DFT results

Within PBEsol+D3(BJ), Li2InGaS3Se (P1) (remark: doubtful: it includes the strain energy of another functional's geometry) is found to have a mixing energy relative to Li<sub>2</sub>In<sub>2</sub>S<sub>3</sub>Se and Li<sub>2</sub>Ga<sub>2</sub>S<sub>3</sub>Se in the C2 structure of 1.206 meV atom⁻¹.